With MACE-MPA-0 (machine-learned potential), we obtain for BNbC2 in R3m (remark: doubtful: it relaxed to a cell whose proportions differ from the given one's by over 8%) a minimum optical phonon frequency ω_min at the Γ point (imaginary modes negative) of -99.13 cm⁻¹. Calculations on WV3O8 in Cmmm with SevenNet-l3i5 (machine-learned potential) yield a bulk modulus B of 207 GPa. Calculations on CsCl-type RbI in Pm-3m (at 1 GPa) with DFT-PBEsol yield a shear modulus (VRH average) of 10.51 GPa, an isotropic Young's modulus in the Voigt–Reuss–Hill (VRH) scheme of 26.59 GPa and an enthalpy relative to the P63/mmc phase of -41.11 meV atom⁻¹. In experiments on RbI (Fm-3m) at ambient pressure, the shear modulus is 4.9 GPa (polycrystal, 298 K) and the Young's modulus is 13 GPa (polycrystal, 298 K). Calculations on rock-salt silver chloride (+1.6% biaxial strain in the (111) plane) with GW (G₀W₀@PBE) yield a computed electronic band gap of 2.3 eV. Experimentally, unstrained AgCl (Fm-3m) has a band gap of 3.2 eV (298 K). With DFT-PBEsol, we obtain for InAl2Sb3 in Cm an E_f of -0.1 eV/atom. With PBE+D3(BJ), we obtain for In2Ga3N5 in C2 (remark: doubtful: it includes the strain energy of another functional's geometry) an E_f of -0.3 eV/atom. With DFT-PBEsol, we obtain for HfTiS4 in Pc an electron effective mass of 0.75 m_e. Calculations on TaNbN2 in P3m1 with DFT (r2SCAN) yield a density of states N(E) averaged over approximately EF ± 0.4 eV of 0.270 states/eV per atom. With DFT-PBE, we obtain for RbAgI2 in P-3m1 a mean atomic volume of 39 Å3/atom. Calculations on Li4OS in P-43m with DFT-PBEsol yield an electron effective mass of 0.43 m_e. Calculations on Co2PtCu4 in R3m with EAM (force field) yield a minimum optical phonon frequency ω_min at the Γ point (imaginary modes negative) of 39.17 cm⁻¹. Calculations on In5GaAl2As6Sb2 in Pm with DFT-PBEsol yield a mean atomic volume of 28 Å3/atom.